| Crystal | Symmetry | Theory | Remark | Lowest optical phonon at the zone centre (negative if imaginary) [cm⁻¹] |
|---|---|---|---|---|
| hexagonal LuFeSi | P-62m, No. 189 | r²SCAN | doubtful | 100.3 |
| tetragonal MnNi5Ga4 | P4/mmm, No. 123 | MACE-MPA-0 (machine-learned potential) | - | 67.96 |